Calculated properties

- aluminium nitride, point defect $\mathrm{Os_{Al}}$, total magnetic moment 1 μB for q = 0 and 2 μB for q = -1: HISS (remark: this method missed its lab check) acceptor level (0/-) above E$_v$ 4.29 eV, acceptor level (0/-) below E$_c$ 2.32 eV
- α-quartz SiO2 (P3221), P on Si's site next to Sn on Si's site, in its lowest form at each charge: DFT-HSE06 (remark: not checked against measurements) donor level (+/0) above E$_v$ 4.78 eV, d(E$_T$ − E$_V$)/dp, +1/0 level 100 meV/GPa, pressure coefficient of E$_C$ − ε(+1/0) 5 meV/GPa
- alpha-Al2O3 (R-3c), vacancy of O next to a vacancy of O, net spin 0 μB at charge 0 and 1 μB at charge -1: DFT-HSE06 acceptor level (0/-) above E$_v$ 7.09 eV, acceptor level (0/-) below E$_c$ 1.02 eV
- hafnium zirconate (Pc), $\mathrm{W_{Hf}}$–$\mathrm{Y_{Hf}}$ pair, ordered phase of the alloy, minimum-energy defect configuration at each q: DFT-r2SCAN (remark: not checked against measurements) donor level (+/0) above E$_v$ 2.65 eV, d(E$_T$ − E$_V$)/dp, +1/0 level 2 meV/GPa, pressure coefficient of E$_C$ − ε(+1/0) 11 meV/GPa
- ZrO2 (Pca21), interstitial Fe: DFT-HSE06 (remark: a lower state may be missing; less sure for a partly filled d or f shell; the host's gap may be too narrow; this method missed its lab check) double acceptor level (-/2-) above E$_v$ 5.12 eV, double acceptor level (-/2-) below E$_c$ 0.41 eV
- silver interstitial in amorphous Si$_4$O$_5$N$_2$, mean over the most stable site of each cell: PBEsol on r²SCAN geometries (remark: not checked against measurements; a learned potential made the glass; charge or spin leaves the guest in some cells) donor level (+/0) above E$_v$ 2.15 eV, acceptor level (0/-) above E$_v$ 2.27 eV
- InAlP$_2$ (P$\bar{4}$m2), point defect $\mathrm{Mo_{i}}$: DFT-HSE06 (remark: a lower state may be missing; less sure for a partly filled d or f shell; this method missed its lab check) double donor level (2+/+) above E$_v$ 0.63 eV, double donor level (2+/+) below E$_c$ 1.63 eV, donor level (+/0) above E$_v$ 1.19 eV, donor level (+/0) below E$_c$ 1.08 eV
- diamond cubic Si (Fd-3m), S on Si's site next to Se on Si's site, in its lowest form at each charge: DD-r²SCAN donor level (+/0) above E$_v$ 0.95 eV, d(E$_T$ − E$_V$)/dp, +1/0 level -10 meV/GPa, pressure coefficient of E$_C$ − ε(+1/0) -7 meV/GPa
- gallium mononitride, $\mathrm{Ge_{Ga}}$–$\mathrm{N_{i}}$ pair, total magnetic moment 1 μB for q = +1 and 0 μB for q = 0: DFT-r2SCAN (remark: this method missed its lab check) donor level (+/0) above E$_v$ 1.29 eV, donor level (+/0) below E$_c$ 1.08 eV
- c-BN, B-site Cu, spin magnetic moments of 1 and 0 μB in charge states -1 and -2, respectively: DD-r²SCAN double acceptor level (-/2-) above E$_v$ 4.26 eV, double acceptor level (-/2-) below E$_c$ 2.42 eV
- Zn$_4$SeS$_3$ (P$\bar{4}$3m), point defect $\mathrm{F_{S}}$, alloy with ordered site occupancies: DD-RSH-CAM (remark: this method missed its lab check) transition level (+/-) above E$_v$ 2.70 eV, transition level (+/-) below E$_c$ 1.01 eV
- Zr_S point defect in suspended monolayer 2H-MoS$_2$: DFT-HSE06 (remark: such values missed their lab check) donor level (+/0) above E$_v$ 0.34 eV, donor level (+/0) below E$_c$ 1.88 eV, charge-state transition energy E(+1/0) on the absolute vacuum scale -6.04 eV, acceptor level (0/-) above E$_v$ 2.48 eV, acceptor level (0/-) below E$_c$ -0.26 eV, charge-state transition energy E(0/-1) on the absolute vacuum scale -3.89 eV
- copper oxide (Cu₂O) (Pn3̄m, cubic), boron dopant on a copper site: G0W0@r²SCAN + r²SCAN relaxation energies (remark: spin-orbit coupling matters here, and is left out; not converged with the cell's size; not checked against measurements) double donor level (2+/+) above E$_v$ -0.05 eV
- In3AlAs4 (P-43m), Au on Al's site, an ordered alloy: DD-RSH-CAM (remark: spin-orbit coupling matters here, and is left out; may be too deep; less sure for a partly filled d or f shell; a lower state may be missing) acceptor level (0/-) above E$_v$ 0.49 eV, acceptor level (0/-) below E$_c$ 0.67 eV
- rhombohedral dibismuth triselenide, point defect $\mathrm{Fe_{Bi}}$: r²SCAN+rVV10 with HSE06 band edges (remark: spin-orbit coupling matters here, and is left out; less sure for a partly filled d or f shell; this method missed its lab check) acceptor level (0/-) above E$_v$ 0.61 eV, acceptor level (0/-) below E$_c$ 0.20 eV
- monoclinic HfO2 (P21/c), Y on Hf's site next to interstitial H, net spin 1 μB at charge +1 and 0 μB at charge 0: DFT-HSE06 (remark: the host itself traps this carrier about as well) donor level (+/0) above E$_v$ 0.29 eV, donor level (+/0) below E$_c$ 5.43 eV
- 4H-carborundum, $\mathrm{N_{C}}$–$\mathrm{Vac_{C}}$ pair, hk configuration on C sites, total magnetic moment 1 μ_B for q = 0 and 0 μ_B for q = -1: HISS (remark: this method missed its lab check) acceptor level (0/-) above E$_v$ 2.43 eV, acceptor level (0/-) below E$_c$ 1.25 eV
- GaAl$_7$N$_8$ (Cm), point defect $\mathrm{Ar_{i}}$, alloy with ordered site occupancies: r²SCAN with HSE06 band edges (remark: the carriers may be the host's own; a lower state may be missing; the host's gap may be too narrow) donor level (+/0) above E$_v$ 1.43 eV, donor level (+/0) below E$_c$ 3.80 eV
- one Ti interstitial in porous carbon-doped oxide (SiCOH) with a methyl-to-Si ratio of 2/3, mean over the most stable site of each cell: PBEsol on r²SCAN geometries (remark: not checked against measurements; the glass is a bond-switching model) double donor level (2+/+) above E$_v$ 1.90 eV, donor level (+/0) above E$_v$ 3.12 eV
- gallium monoarsenide, $\mathrm{Ga_{As}}$–$\mathrm{Mg_{Ga}}$ pair, ground-state configuration in each charge state: DFT-r2SCAN acceptor level (0/-) above E$_v$ 0.14 eV, d(E$_T$ − E$_V$)/dp, 0/-1 level -6 meV/GPa, pressure coefficient of E$_C$ − ε(0/-1) 117 meV/GPa
- Al4Sb3As (P-43m), interstitial Ru, an ordered alloy: r²SCAN+rVV10 with HSE06 band edges (remark: a lower state may be missing; spin-orbit coupling matters here, and is left out; less sure for a partly filled d or f shell) double donor level (2+/+) above E$_v$ 0.44 eV, double donor level (2+/+) below E$_c$ 0.98 eV, donor level (+/0) above E$_v$ 0.74 eV, donor level (+/0) below E$_c$ 0.69 eV
- zinc monoxide, $\mathrm{Cu_{Zn}}$–$\mathrm{Vac_{Zn}}$ pair, total magnetic moment 4 μB for q = +1 and 3 μB for q = 0: DFT-r2SCAN (remark: the spin is unsure; one charge would lose its carrier to a band; this method missed its lab check) donor level (+/0) above E$_v$ -0.13 eV, donor level (+/0) below E$_c$ 1.39 eV
- OH on S's site in free-standing monolayer WSSe (Janus 2H): DFT-HSE06 (remark: such values missed their lab check) donor level (+/0) above E$_v$ 1.58 eV, donor level (+/0) below E$_c$ 0.66 eV, charge-state transition energy E(+1/0) on the absolute vacuum scale -4.24 eV, acceptor level (0/-) above E$_v$ 2.32 eV, acceptor level (0/-) below E$_c$ -0.08 eV, charge-state transition energy E(0/-1) on the absolute vacuum scale -3.50 eV
- P_Cl in free-standing monolayer β-ZrNCl: rev-vdW-DF2 (remark: such values missed their lab check) double donor level (2+/+) above E$_v$ -0.08 eV, double donor level (2+/+) below E$_c$ 2.00 eV, charge-state transition energy E(+2/+1) on the absolute vacuum scale -6.96 eV, donor level (+/0) above E$_v$ 0.84 eV, donor level (+/0) below E$_c$ 1.07 eV, charge-state transition energy E(+1/0) on the absolute vacuum scale -6.03 eV